Relaxed structures from a DFT study of interstitial O near the interface of SiO2 on 4H-SiC(11-20)

They can include metastable forms and reference structures, such as a clean host or a free molecule. Learned potentials proposed many of the starting structures, and made any amorphous part.

A periodic cell (C80H4O58Si106), relaxed in r2SCAN:
248
Lattice="10.6618 0 0 0 10.0772 0 0.455 0.5969 26.1351" pbc="T T T"
C 8.098 2.114 0.515
Si 2.801 0.155 0.615
C 2.82 2.077 0.576
C 6.414 9.519 0.615
Si 8.114 0.212 0.71
Si 4.566 5.189 0.718
C 4.548 7.078 0.665
C 10.046 7.221 0.738
Si 6.338 7.624 0.66
Si 1.013 2.631 0.752
Si 6.324 2.724 0.761
C 0.926 4.528 0.765
C 6.33 4.596 0.807
Si 9.914 5.352 0.774
C 1.083 9.513 0.752
Si 1.172 7.668 0.883
Si 9.013 2.728 2.126
Si 5.441 0.148 2.158
Si 0.12 0.17 2.217
C 5.454 2.036 2.249
C 0.112 2.053 2.246
Si 3.69 2.666 2.177
C 3.677 4.55 2.235
C 7.264 7.106 2.218
Si 9.041 7.769 2.229
C 3.668 9.615 2.191
C 9.008 9.656 2.224
C 9.019 4.618 2.257
Si 1.903 5.159 2.276
Si 7.241 5.222 2.3
Si 3.713 7.711 2.25
C 1.976 7.03 2.367
Si 2.793 0.164 3.742
C 2.785 2.056 3.732
C 8.124 2.084 3.709
C 6.349 9.613 3.72
Si 8.119 0.191 3.751
Si 1.003 2.676 3.78
Si 6.341 2.679 3.774
C 1.007 4.558 3.804
C 6.339 4.569 3.804
Si 4.568 5.196 3.778
Si 9.9 5.209 3.795
C 4.603 7.096 3.775
C 9.907 7.111 3.778
Si 1.028 7.715 3.818
Si 6.371 7.729 3.761
C 1.02 9.605 3.757
Si 0.124 0.162 5.299
Si 5.455 0.162 5.279
C 0.116 2.052 5.308
C 5.452 2.055 5.306
Si 3.674 2.678 5.286
Si 9.005 2.688 5.279
C 3.676 4.569 5.313
C 9.005 4.574 5.317
Si 1.901 5.197 5.325
Si 7.23 5.203 5.328
C 1.913 7.093 5.344
C 7.243 7.1 5.307
Si 3.69 7.719 5.308
Si 9.014 7.728 5.311
C 3.679 9.608 5.288
C 9.004 9.619 5.293
Si 2.788 0.162 6.832
Si 8.117 0.166 6.832
C 2.782 2.057 6.828
C 8.111 2.059 6.823
Si 1.004 2.678 6.844
Si 6.334 2.681 6.847
Si 9.895 5.202 6.846
C 4.574 7.096 6.844
C 9.903 7.098 6.847
Si 6.348 7.722 6.841
C 1.011 9.607 6.841
C 6.34 9.61 6.827
C 1.007 4.566 6.851
C 6.337 4.57 6.859
Si 4.564 5.2 6.854
Si 1.019 7.719 6.866
C 5.441 2.058 8.385
C 10.773 2.052 8.379
Si 3.665 2.681 8.374
Si 8.996 2.679 8.369
C 3.669 4.57 8.394
C 9 4.568 8.372
Si 1.895 5.195 8.382
Si 7.224 5.203 8.39
C 1.909 7.09 8.4
C 7.238 7.098 8.38
Si 3.683 7.72 8.38
Si 9.014 7.721 8.383
C 3.673 9.609 8.375
C 9.004 9.608 8.373
Si 5.448 10.241 8.372
Si 10.781 10.235 8.381
C 2.775 2.058 9.911
C 8.091 2.051 9.902
Si 0.994 2.669 9.921
Si 6.32 2.685 9.929
C 1.004 4.562 9.909
C 6.321 4.573 9.924
Si 4.559 5.206 9.936
Si 9.887 5.198 9.901
C 4.577 7.1 9.91
C 9.912 7.092 9.916
Si 1.026 7.713 9.938
Si 6.354 7.727 9.917
C 1.011 9.597 9.92
C 6.333 9.615 9.915
Si 2.784 10.239 9.919
Si 8.11 10.236 9.909
C 10.728 2.004 11.435
Si 8.97 2.672 11.434
C 8.948 4.562 11.396
Si 1.92 5.209 11.424
C 7.266 7.101 11.446
Si 3.701 7.723 11.446
C 8.993 9.601 11.448
C 5.432 2.076 11.485
Si 3.656 2.693 11.451
C 3.69 4.577 11.502
Si 7.205 5.206 11.453
C 1.931 7.097 11.487
Si 9.043 7.722 11.457
C 3.673 9.615 11.462
Si 10.769 10.209 11.453
Si 5.441 10.26 11.458
C 0.881 4.476 12.772
C 2.724 2.074 12.944
Si 0.954 2.632 12.948
Si 9.841 5.211 12.886
C 4.645 7.072 12.931
C 8.073 2.056 12.987
Si 6.319 2.71 13.041
C 9.96 7.092 12.996
Si 6.391 7.752 12.967
C 1.006 9.613 13.018
C 6.314 9.643 12.988
Si 8.091 10.23 12.986
Si 2.772 10.26 12.999
C 6.378 4.594 13.051
Si 4.591 5.199 13.071
Si 1.087 7.72 13.063
O 1.202 4.723 14.131
Si 8.977 2.753 14.426
Si 3.889 7.755 14.435
C 10.706 2.057 14.536
Si 3.541 2.672 14.492
C 9.095 4.632 14.491
Si 7.338 5.317 14.532
C 7.278 7.179 14.517
Si 9.045 7.698 14.528
C 3.749 9.592 14.487
C 9.005 9.556 14.463
Si 10.697 10.245 14.511
C 5.342 2.082 14.577
Si 5.472 10.268 14.575
C 3.816 4.577 14.73
C 2.118 7.307 14.655
Si 2.184 5.511 15.139
H 8.51 9.928 15.368
H 2.856 2.156 15.689
O 9.762 6.946 15.841
O 4.789 7.333 15.772
O 6.234 9.519 15.831
O 3.109 9.637 15.819
O 8.463 2.331 15.946
O 0.346 2.544 15.917
O 5.563 2.693 15.894
O 6.546 5.021 15.932
O 0.584 9.588 15.901
Si 5.112 4.281 16.049
Si 10.151 5.347 15.978
Si 6.335 7.873 15.989
Si 1.84 8.576 16.016
O 1.119 5.313 16.373
Si 9.69 2.825 16.915
O 9.576 4.431 17.213
O 6.98 7.548 17.445
O 1.759 7.801 17.41
O 4.434 4.627 17.464
O 9.716 2.056 18.307
Si 7.215 8.158 18.942
Si 4.599 4.276 19.023
Si 1.797 7.855 19.012
O 8.667 8.895 18.992
O 5.913 9.101 19.192
O 4.108 2.778 19.282
O 3.386 8.01 19.313
O 6.158 4.371 19.404
O 0.701 8.975 19.439
O 3.707 10.418 19.663
O 1.427 6.505 19.838
Si 9.35 2.135 19.879
O 3.739 5.273 19.924
Si 4.467 9.042 19.911
Si 9.88 9.243 20.034
O 7.798 2.47 20.122
Si 3.339 1.763 20.246
O 1.759 2.071 20.219
O 7.241 7.098 20.157
O 9.724 0.7 20.479
O 10.196 3.245 20.685
Si 6.925 3.705 20.664
Si 2.475 5.727 20.81
Si 1.007 3.02 21.292
O 7.794 4.87 21.349
O 1.728 4.454 21.446
O 9.741 8.424 21.408
O 4.676 8.678 21.47
Si 7.21 6.35 21.593
O 3.735 1.823 21.808
O 5.864 3.239 21.768
O 3.052 6.645 22.02
O 5.685 6.346 22.156
Si 4.454 7.372 22.4
Si 5.025 2.221 22.675
O 1.008 2.311 22.76
O 8.131 7 22.75
Si 8.998 8.357 22.831
O 5.899 0.919 22.993
O 7.993 9.576 23.139
Si 7.193 0.66 23.925
O 8.079 2.023 23.925
O 4.446 7.868 23.933
O 4.556 2.918 24.041
O 10.04 3.773 24.042
O 10.143 8.275 23.975
Si 0.858 3.13 24.146
O 2.228 4.013 24.331
O 7.588 4.558 24.43
Si 8.643 3.303 24.74
Si 3.639 3.668 25.119
Si 3.968 8.344 25.386
Si 10.303 8.979 25.411
O 6.474 10.472 25.383
O 4.308 5.1 25.532
Si 7.761 5.794 25.497
O 7.442 7.418 25.463
O 0.97 9.951 25.525
O 3.872 9.984 25.478
O 9.149 10.113 25.526
O 0.76 2.444 25.617
H 6.01 2.88 25.734
O 9.371 5.653 25.672
O 2.475 7.739 25.701
H 1.906 5.525 26.03

A periodic cell (C80H4O58Si106, charge -1, net moment 1 μB), relaxed in r2SCAN:
248
Lattice="10.6618 0 0 0 10.0772 0 0.455 0.5969 26.1351" pbc="T T T"
C 8.099 2.114 0.518
Si 2.806 0.152 0.617
C 2.83 2.078 0.569
C 6.41 9.526 0.625
Si 8.114 0.212 0.722
Si 4.57 5.194 0.731
C 4.552 7.077 0.674
C 10.049 7.221 0.741
Si 6.338 7.63 0.672
C 1.087 9.512 0.744
Si 1.023 2.631 0.76
Si 6.325 2.724 0.772
C 0.93 4.527 0.763
C 6.333 4.596 0.813
Si 9.918 5.351 0.78
Si 1.175 7.667 0.886
Si 9.022 2.727 2.132
Si 5.445 0.138 2.167
Si 0.13 0.169 2.216
C 0.121 2.051 2.248
Si 3.696 2.664 2.182
C 3.682 4.547 2.238
C 7.271 7.105 2.216
Si 9.044 7.769 2.236
C 3.672 9.614 2.189
C 9.014 9.656 2.227
C 5.46 2.032 2.255
C 9.027 4.616 2.258
Si 1.909 5.158 2.28
Si 7.249 5.223 2.305
Si 3.722 7.715 2.258
C 1.981 7.028 2.364
Si 2.797 0.162 3.739
C 2.793 2.053 3.732
C 8.135 2.083 3.711
C 6.355 9.612 3.723
Si 8.123 0.191 3.764
Si 1.013 2.673 3.784
Si 6.352 2.677 3.78
C 1.014 4.554 3.805
C 6.349 4.568 3.804
Si 4.577 5.196 3.779
Si 9.909 5.208 3.799
C 4.609 7.093 3.774
C 9.911 7.107 3.775
Si 1.03 7.716 3.819
Si 6.374 7.731 3.758
C 1.026 9.603 3.751
Si 0.133 0.15 5.3
Si 5.469 0.162 5.284
C 0.128 2.046 5.311
C 5.464 2.053 5.308
Si 3.687 2.674 5.285
Si 9.016 2.685 5.285
C 3.689 4.563 5.308
C 9.017 4.571 5.32
Si 1.914 5.196 5.324
Si 7.242 5.202 5.328
C 1.922 7.088 5.329
C 7.25 7.098 5.302
Si 3.697 7.717 5.302
Si 9.024 7.729 5.311
C 3.688 9.606 5.285
C 9.014 9.616 5.294
Si 2.798 0.158 6.835
Si 8.125 0.162 6.831
C 2.796 2.051 6.823
C 8.126 2.055 6.828
Si 1.019 2.674 6.847
Si 6.35 2.676 6.847
Si 4.58 5.197 6.843
Si 9.912 5.2 6.849
C 4.583 7.09 6.83
C 9.91 7.094 6.844
Si 1.024 7.72 6.841
Si 6.356 7.721 6.838
C 1.022 9.605 6.84
C 6.352 9.606 6.825
C 1.024 4.562 6.852
C 6.353 4.565 6.858
C 5.46 2.047 8.385
C 10.788 2.05 8.385
Si 3.682 2.672 8.364
Si 9.014 2.676 8.372
C 3.691 4.561 8.378
C 9.023 4.564 8.379
Si 1.915 5.194 8.38
Si 7.248 5.198 8.386
C 1.918 7.089 8.362
C 7.249 7.09 8.37
Si 3.698 7.715 8.364
Si 9.021 7.717 8.377
C 3.686 9.6 8.373
C 9.015 9.606 8.378
Si 5.462 10.225 8.371
Si 10.795 10.237 8.382
C 2.789 2.042 9.894
C 8.12 2.049 9.915
Si 1.014 2.67 9.922
Si 6.346 2.673 9.926
C 1.027 4.555 9.916
C 6.363 4.561 9.924
Si 4.588 5.191 9.909
Si 9.916 5.194 9.906
C 4.593 7.083 9.89
C 9.918 7.089 9.908
Si 1.03 7.715 9.883
Si 6.365 7.717 9.898
C 1.016 9.604 9.924
C 6.349 9.605 9.918
Si 2.793 10.225 9.908
Si 8.127 10.232 9.918
Si 3.673 2.664 11.42
Si 9.003 2.672 11.449
C 3.699 4.549 11.446
C 9.033 4.56 11.444
Si 1.929 5.193 11.437
C 1.93 7.083 11.379
C 7.278 7.09 11.435
Si 3.701 7.698 11.411
C 5.448 2.054 11.474
C 10.77 2.05 11.476
Si 7.258 5.193 11.452
Si 9.051 7.717 11.454
C 3.683 9.585 11.462
C 9.012 9.603 11.461
Si 5.451 10.24 11.457
Si 10.786 10.233 11.472
C 2.737 2.014 12.899
C 4.643 7.032 12.902
Si 1.079 7.723 12.903
Si 6.385 7.729 12.945
C 8.086 2.031 12.993
Si 1.014 2.703 12.999
Si 6.334 2.676 13.027
C 1.071 4.573 12.995
C 6.38 4.561 13.014
Si 4.599 5.148 12.987
Si 9.948 5.21 12.955
C 9.962 7.091 13.003
C 1.003 9.607 13.038
C 6.322 9.616 12.992
Si 2.767 10.216 12.992
Si 8.106 10.206 13.001
C 2.127 7.092 14.326
Si 3.575 2.564 14.417
Si 8.97 2.745 14.428
Si 3.866 7.681 14.413
C 10.713 2.092 14.517
C 9.028 4.616 14.477
Si 1.994 5.231 14.512
Si 7.281 5.306 14.493
C 7.257 7.166 14.498
Si 9.035 7.687 14.543
C 3.72 9.528 14.5
C 9.028 9.545 14.506
Si 10.705 10.285 14.545
C 5.364 2.023 14.555
C 3.73 4.454 14.562
Si 5.461 10.214 14.569
O 1.23 7.744 15.249
H 8.511 9.916 15.398
H 2.881 2.069 15.62
O 0.964 5.163 15.774
O 4.757 7.274 15.761
O 6.206 9.473 15.84
O 0.377 2.568 15.891
O 5.483 2.684 15.87
O 6.418 5.011 15.857
Si 10.007 5.33 15.914
O 9.553 6.897 15.931
O 3.128 9.572 15.877
O 8.499 2.325 15.969
Si 4.978 4.268 15.969
Si 6.301 7.826 15.98
O 0.566 10.011 16.092
Si 1.7 8.895 16.278
Si 9.752 2.811 16.911
O 9.647 4.421 17.227
O 4.32 4.607 17.397
O 6.929 7.528 17.46
O 1.681 8.073 17.634
O 9.813 2.046 18.31
Si 7.19 8.167 18.937
Si 4.497 4.32 18.965
O 8.652 8.9 18.986
Si 1.741 8.004 19.222
O 5.889 9.114 19.202
O 4.084 2.804 19.274
O 6.04 4.499 19.387
O 3.34 8.055 19.493
O 0.672 9.14 19.666
O 3.728 10.457 19.742
Si 9.308 2.187 19.84
O 3.573 5.291 19.834
O 7.761 2.609 19.904
O 1.326 6.623 19.966
Si 4.481 9.076 19.992
Si 9.781 9.31 20.103
O 1.739 2.111 20.228
O 7.219 7.141 20.18
Si 3.323 1.815 20.272
O 9.517 0.757 20.526
Si 6.876 3.774 20.568
O 10.156 3.26 20.694
Si 2.407 5.766 20.835
Si 0.967 3.043 21.305
O 7.778 4.892 21.287
O 9.625 8.455 21.444
O 1.66 4.492 21.468
O 4.735 8.692 21.538
Si 7.193 6.358 21.595
O 5.891 3.22 21.698
O 3.708 1.918 21.832
O 3.061 6.642 22.036
O 5.666 6.313 22.147
Si 4.463 7.362 22.428
Si 5.033 2.277 22.667
O 0.985 2.315 22.761
O 8.093 6.977 22.782
Si 8.93 8.352 22.884
O 5.873 0.958 23.003
O 7.915 9.556 23.187
Si 7.159 0.684 23.947
O 8.075 2.027 23.923
O 4.602 3.009 24.022
O 4.461 7.84 23.959
O 10.108 8.274 23.988
O 10.039 3.772 24.051
Si 0.857 3.13 24.157
O 2.235 4.002 24.319
O 7.591 4.56 24.432
Si 8.641 3.302 24.753
Si 3.648 3.685 25.124
Si 3.971 8.336 25.405
Si 10.297 8.98 25.424
O 6.458 10.508 25.404
O 4.298 5.122 25.542
Si 7.761 5.794 25.506
O 7.44 7.418 25.468
O 0.969 9.945 25.512
O 3.872 9.976 25.473
O 9.146 10.118 25.531
O 0.766 2.443 25.623
H 6.011 2.896 25.741
O 9.373 5.655 25.675
O 2.474 7.734 25.7
H 1.912 5.527 26.031

A periodic cell (C80H4O58Si106, charge -2), relaxed in r2SCAN:
248
Lattice="10.6618 0 0 0 10.0772 0 0.455 0.5969 26.1351" pbc="T T T"
C 8.103 2.129 0.512
Si 2.801 0.169 0.617
C 2.805 2.091 0.599
C 4.551 7.086 0.641
Si 6.343 7.636 0.643
C 6.42 9.531 0.593
Si 8.121 0.224 0.698
Si 4.571 5.194 0.704
C 10.048 7.237 0.716
C 1.083 9.526 0.743
Si 1.007 2.646 0.766
Si 6.329 2.737 0.755
C 0.93 4.544 0.769
C 6.338 4.609 0.801
Si 9.92 5.367 0.773
Si 1.171 7.683 0.877
Si 5.451 0.161 2.148
Si 9.017 2.742 2.131
Si 0.125 0.183 2.213
C 5.46 2.05 2.241
Si 3.693 2.68 2.184
C 3.686 4.564 2.224
C 7.272 7.12 2.2
Si 3.722 7.722 2.238
Si 9.048 7.784 2.217
C 3.678 9.627 2.18
C 9.014 9.671 2.212
C 0.112 2.067 2.253
C 9.028 4.634 2.253
Si 1.912 5.174 2.278
Si 7.25 5.236 2.296
C 1.984 7.045 2.354
Si 2.806 0.177 3.74
Si 8.132 0.205 3.75
C 2.796 2.07 3.73
C 8.133 2.099 3.705
C 1.032 9.62 3.743
C 6.361 9.627 3.706
Si 1.014 2.69 3.787
Si 6.352 2.692 3.774
C 1.021 4.572 3.803
C 6.353 4.583 3.796
Si 4.581 5.21 3.772
Si 9.914 5.224 3.796
C 4.617 7.109 3.756
C 9.92 7.127 3.762
Si 1.041 7.73 3.812
Si 6.385 7.743 3.752
Si 0.141 0.177 5.298
Si 5.472 0.176 5.278
C 0.133 2.068 5.308
C 5.468 2.069 5.299
Si 3.689 2.692 5.289
Si 9.022 2.703 5.285
C 3.694 4.582 5.301
C 9.025 4.591 5.313
Si 1.92 5.212 5.332
Si 7.249 5.217 5.327
C 1.93 7.108 5.327
C 7.261 7.114 5.289
Si 3.708 7.733 5.299
Si 9.033 7.744 5.308
C 3.697 9.621 5.273
C 9.021 9.635 5.283
Si 2.809 0.174 6.831
Si 8.14 0.181 6.84
C 2.803 2.07 6.819
C 8.134 2.076 6.818
C 6.363 4.584 6.849
Si 4.588 5.213 6.85
C 4.597 7.108 6.821
C 9.925 7.116 6.835
Si 6.371 7.736 6.837
C 1.032 9.624 6.821
C 6.363 9.624 6.813
Si 1.025 2.693 6.858
Si 6.357 2.694 6.85
C 1.032 4.583 6.855
Si 9.92 5.219 6.855
Si 1.041 7.737 6.861
C 5.469 2.071 8.378
C 10.798 2.071 8.382
Si 3.69 2.69 8.376
Si 9.025 2.697 8.379
C 3.701 4.579 8.375
C 9.034 4.588 8.373
Si 1.926 5.214 8.404
Si 7.259 5.217 8.392
C 1.933 7.108 8.376
C 7.266 7.112 8.361
Si 3.708 7.732 8.368
Si 9.041 7.74 8.388
C 3.701 9.619 8.355
C 9.029 9.628 8.367
Si 0.147 10.253 8.383
Si 5.476 10.252 8.376
C 2.798 2.061 9.888
C 8.132 2.076 9.901
Si 1.02 2.688 9.949
Si 6.357 2.694 9.937
C 1.041 4.577 9.927
C 6.373 4.584 9.919
Si 4.596 5.21 9.926
Si 9.932 5.22 9.919
C 4.611 7.102 9.876
C 9.939 7.116 9.908
Si 1.052 7.741 9.93
Si 6.385 7.738 9.91
C 1.026 9.629 9.893
C 6.373 9.627 9.901
Si 2.804 10.241 9.917
Si 8.149 10.257 9.932
Si 3.672 2.679 11.438
C 9.053 4.594 11.435
C 1.948 7.087 11.433
C 7.304 7.115 11.424
Si 3.714 7.722 11.413
C 3.721 9.609 11.428
C 5.452 2.073 11.467
C 10.783 2.079 11.479
Si 9.023 2.699 11.451
C 3.71 4.562 11.451
Si 1.939 5.205 11.486
Si 7.278 5.218 11.46
Si 9.077 7.757 11.472
C 9.027 9.635 11.462
Si 10.822 10.248 11.513
Si 5.47 10.257 11.455
C 2.738 2.036 12.903
C 4.684 7.042 12.862
Si 6.413 7.758 12.942
C 1.053 9.613 12.922
C 8.092 2.068 12.955
Si 6.348 2.694 13.031
C 6.393 4.58 13.003
Si 4.615 5.165 13
Si 9.976 5.266 12.965
C 9.976 7.149 13.005
Si 1.089 7.819 12.989
C 6.345 9.647 12.986
Si 2.733 10.221 12.968
Si 8.148 10.253 13.034
Si 0.99 2.666 13.075
C 1.086 4.598 13.052
Si 3.876 7.689 14.346
Si 3.564 2.598 14.425
Si 8.956 2.804 14.407
C 9.052 4.662 14.427
C 3.73 9.527 14.442
Si 7.319 5.324 14.478
C 2.122 7.2 14.457
C 7.279 7.183 14.485
C 5.357 2.044 14.558
C 10.69 2.103 14.625
C 3.738 4.502 14.588
Si 1.999 5.342 14.591
Si 9.063 7.73 14.574
C 8.911 9.6 14.619
Si 5.443 10.226 14.566
H 8.105 9.785 15.341
Si 10.307 0.419 15.451
H 2.855 2.092 15.618
O 4.752 7.244 15.697
O 8.24 2.511 15.84
O 10.83 2.961 15.808
O 6.447 5.017 15.827
O 3.042 9.479 15.758
O 5.445 2.685 15.881
O 1.021 5.235 15.871
Si 10.042 5.242 15.929
O 9.672 6.879 15.869
Si 6.28 7.808 15.939
Si 1.832 8.332 15.905
O 0.534 9.228 15.919
O 6.142 9.458 15.853
Si 5.012 4.286 15.978
O 9.936 1.027 16.93
Si 9.483 2.677 16.967
O 9.559 4.412 17.217
O 1.842 7.513 17.304
O 6.89 7.459 17.413
O 4.465 4.604 17.463
O 8.859 2.543 18.494
Si 1.807 7.712 18.886
Si 7.176 8.076 18.882
O 8.633 8.78 18.931
Si 4.626 4.206 19.004
O 3.37 7.978 19.247
O 5.907 9.049 19.185
O 3.926 2.794 19.27
O 0.681 8.819 19.278
O 6.174 4.089 19.445
O 3.723 10.4 19.587
O 1.485 6.392 19.79
O 3.878 5.28 19.942
Si 4.44 9.005 19.851
Si 9.888 9.222 19.866
Si 9.14 2.165 19.986
O 7.186 7.01 20.101
O 9.775 0.706 20.18
Si 3.275 1.698 20.221
O 1.683 1.913 20.257
O 7.711 2.285 20.758
O 10.15 3.188 20.761
Si 2.541 5.646 20.768
Si 6.832 3.626 20.85
Si 0.978 2.944 21.281
O 9.777 8.543 21.34
O 1.805 4.336 21.36
O 7.714 4.847 21.414
O 4.597 8.666 21.429
Si 7.197 6.357 21.574
O 3.709 1.717 21.78
O 5.654 3.382 21.92
O 3.052 6.572 22.013
O 5.702 6.406 22.204
Si 4.419 7.372 22.378
Si 4.931 2.187 22.7
O 8.182 7.046 22.657
Si 9.031 8.414 22.749
O 1.02 2.298 22.79
O 5.902 0.943 22.967
O 8.007 9.609 23.108
Si 7.194 0.681 23.896
O 8.078 2.042 23.933
O 4.393 7.899 23.905
O 10.154 8.319 23.928
O 10.042 3.789 24.042
O 4.425 2.76 24.111
Si 0.857 3.143 24.151
O 2.209 4.052 24.346
O 7.594 4.577 24.425
Si 8.646 3.319 24.739
Si 3.607 3.66 25.142
O 7.447 7.428 25.443
Si 3.959 8.361 25.371
Si 10.31 8.994 25.379
O 6.479 10.475 25.357
O 4.33 5.079 25.515
Si 7.768 5.807 25.494
O 0.978 9.967 25.511
O 3.87 9.999 25.476
O 9.159 10.128 25.512
O 0.758 2.463 25.626
H 6.019 2.899 25.721
O 9.378 5.666 25.669
O 2.47 7.752 25.694
H 1.91 5.534 26.032

A periodic cell (C80H4O58Si106, charge +1, net moment 1 μB), relaxed in r2SCAN:
248
Lattice="10.6618 0 0 0 10.0772 0 0.455 0.5969 26.1351" pbc="T T T"
C 8.1 2.12 0.518
Si 2.805 0.165 0.616
C 2.825 2.086 0.577
C 6.416 9.526 0.623
Si 8.117 0.22 0.713
Si 4.57 5.197 0.713
C 4.551 7.086 0.656
C 10.053 7.228 0.744
Si 6.342 7.63 0.66
Si 1.02 2.64 0.76
Si 6.327 2.731 0.762
C 0.932 4.537 0.771
C 6.335 4.603 0.809
Si 9.92 5.359 0.776
C 1.089 9.521 0.756
Si 1.178 7.676 0.884
Si 9.019 2.735 2.126
Si 0.125 0.178 2.218
Si 5.446 0.155 2.161
Si 3.697 2.674 2.177
C 3.684 4.558 2.235
C 7.269 7.113 2.22
Si 3.718 7.719 2.246
Si 9.046 7.777 2.23
C 3.674 9.622 2.194
C 9.014 9.664 2.226
C 5.46 2.043 2.253
C 0.119 2.062 2.255
C 9.026 4.626 2.261
Si 1.911 5.168 2.28
Si 7.248 5.229 2.3
C 1.983 7.037 2.369
Si 2.798 0.171 3.742
Si 8.125 0.2 3.75
C 2.792 2.063 3.736
C 8.132 2.092 3.713
C 6.355 9.62 3.724
Si 1.011 2.685 3.784
Si 6.349 2.686 3.774
C 1.016 4.566 3.813
C 6.347 4.576 3.808
Si 4.577 5.203 3.775
Si 9.909 5.217 3.796
C 4.61 7.103 3.776
C 9.914 7.118 3.781
Si 1.034 7.723 3.817
Si 6.377 7.736 3.759
C 1.026 9.613 3.76
Si 0.13 0.171 5.296
Si 5.46 0.169 5.278
C 0.126 2.062 5.318
C 5.461 2.061 5.311
Si 3.683 2.685 5.285
Si 9.015 2.696 5.279
C 3.686 4.575 5.316
C 9.017 4.582 5.325
Si 1.913 5.206 5.33
Si 7.241 5.21 5.327
C 1.92 7.101 5.347
C 7.25 7.106 5.308
Si 3.697 7.726 5.307
Si 9.021 7.737 5.306
C 3.685 9.614 5.293
C 9.01 9.627 5.292
Si 2.793 0.167 6.832
Si 8.121 0.174 6.824
C 2.793 2.061 6.834
C 8.123 2.068 6.829
Si 1.016 2.689 6.849
Si 6.346 2.686 6.845
Si 4.578 5.205 6.849
Si 9.909 5.211 6.85
C 9.911 7.107 6.847
Si 6.354 7.728 6.836
C 1.016 9.616 6.842
C 6.345 9.616 6.83
C 1.023 4.577 6.87
C 6.352 4.575 6.863
C 4.58 7.1 6.851
Si 1.025 7.729 6.861
C 5.455 2.058 8.39
C 10.787 2.069 8.396
Si 3.68 2.68 8.371
Si 9.01 2.691 8.369
C 3.69 4.57 8.394
C 9.021 4.578 8.387
Si 1.918 5.21 8.396
Si 7.244 5.205 8.387
C 1.917 7.104 8.404
C 7.242 7.101 8.38
Si 3.69 7.721 8.383
Si 9.018 7.731 8.369
C 3.676 9.608 8.385
C 9.004 9.62 8.367
Si 5.449 10.241 8.368
Si 10.784 10.251 8.37
C 2.787 2.05 9.913
C 8.113 2.064 9.913
Si 1.016 2.702 9.927
Si 6.339 2.678 9.927
C 1.039 4.588 9.947
C 6.359 4.565 9.934
Si 4.584 5.19 9.926
Si 9.921 5.21 9.908
C 4.573 7.085 9.93
C 9.922 7.103 9.905
Si 1.028 7.734 9.925
Si 6.347 7.719 9.906
C 1.004 9.624 9.921
C 6.321 9.608 9.916
Si 2.783 10.233 9.922
Si 8.095 10.246 9.887
Si 3.669 2.647 11.446
Si 9 2.701 11.439
C 9.044 4.579 11.45
C 7.272 7.084 11.425
Si 9.022 7.733 11.409
C 8.984 9.621 11.403
Si 10.725 10.303 11.405
C 5.445 2.046 11.487
C 10.767 2.109 11.475
C 3.699 4.544 11.477
Si 1.938 5.214 11.483
Si 7.264 5.191 11.452
C 1.914 7.115 11.505
Si 3.701 7.697 11.472
C 3.661 9.576 11.497
Si 5.434 10.232 11.465
C 2.739 1.964 12.944
C 4.691 7.002 12.948
Si 6.427 7.713 12.946
Si 0.914 7.86 12.922
C 0.857 9.709 12.943
Si 8.109 10.223 12.943
C 8.103 2.041 12.985
Si 6.349 2.65 13.028
Si 1.019 2.699 13.032
C 6.402 4.537 13.021
Si 4.628 5.099 13.009
Si 9.956 5.228 12.96
C 9.9 7.105 12.955
C 6.356 9.595 12.963
Si 2.656 10.161 12.984
C 1.11 4.609 13.06
Si 8.972 2.758 14.436
C 8.979 9.553 14.443
Si 3.615 2.45 14.459
C 9.055 4.628 14.476
Si 7.304 5.278 14.498
C 7.291 7.137 14.509
Si 4.117 7.584 14.542
Si 9.033 7.702 14.495
C 2.983 9.005 14.526
Si 10.627 10.313 14.506
C 5.413 1.937 14.581
C 10.709 2.101 14.552
C 3.796 4.333 14.595
Si 2.087 5.06 14.618
C 1.812 7.882 14.556
Si 5.632 10.142 14.605
O 2.656 6.668 14.765
H 8.465 9.916 15.338
H 2.926 1.965 15.668
O 0.996 5.159 15.794
O 9.734 6.958 15.823
O 0.366 2.545 15.932
O 5.532 2.574 15.892
O 6.457 4.932 15.851
Si 10.036 5.345 15.904
O 4.922 7.284 15.91
O 2.972 9.461 15.937
O 6.396 9.462 15.898
O 8.483 2.358 15.967
Si 5.041 4.161 16.014
O 0.428 9.838 16.017
Si 6.476 7.814 16.051
Si 1.525 8.693 16.211
Si 9.722 2.837 16.938
O 9.644 4.461 17.213
O 4.37 4.534 17.414
O 7.139 7.442 17.472
O 1.408 7.702 17.451
O 9.748 2.083 18.33
Si 4.538 4.295 19.004
Si 7.229 8.11 18.968
O 8.629 8.933 19.031
Si 1.668 7.843 19.054
O 5.852 8.961 19.085
O 3.261 8.077 19.169
O 3.981 2.843 19.343
O 6.1 4.376 19.377
O 0.65 9.019 19.493
O 3.796 10.451 19.608
O 3.71 5.389 19.826
Si 4.415 9.002 19.825
Si 9.335 2.166 19.898
O 1.362 6.513 19.921
O 7.779 2.51 20.067
Si 9.826 9.279 20.09
O 7.264 7.092 20.206
Si 3.31 1.728 20.268
O 1.712 1.942 20.256
O 9.662 0.733 20.526
Si 6.873 3.708 20.639
O 10.203 3.258 20.704
Si 2.468 5.707 20.81
Si 1.009 2.963 21.302
O 1.808 4.364 21.382
O 7.749 4.846 21.355
O 9.703 8.431 21.439
O 4.603 8.611 21.377
Si 7.205 6.332 21.636
O 5.808 3.204 21.718
O 3.707 1.758 21.829
O 3.042 6.59 22.041
O 5.677 6.347 22.18
Si 4.429 7.359 22.391
Si 5.002 2.197 22.673
O 1.001 2.296 22.783
O 8.139 6.965 22.789
Si 8.98 8.341 22.871
O 5.895 0.911 22.996
O 7.964 9.55 23.17
Si 7.184 0.66 23.938
O 8.074 2.021 23.924
O 4.424 7.911 23.902
O 4.552 2.925 24.029
O 10.038 3.772 24.044
O 10.144 8.273 23.992
Si 0.854 3.13 24.16
O 2.224 4.015 24.331
O 7.589 4.559 24.434
Si 8.641 3.301 24.741
Si 3.641 3.674 25.115
Si 3.966 8.359 25.376
Si 10.307 8.987 25.421
O 6.468 10.486 25.397
O 4.312 5.106 25.527
Si 7.768 5.798 25.498
O 7.449 7.423 25.465
O 0.973 9.961 25.531
O 3.873 9.997 25.477
O 9.15 10.119 25.53
O 0.757 2.452 25.633
H 6.009 2.888 25.737
O 9.378 5.657 25.674
O 2.478 7.748 25.7
H 1.915 5.532 26.036
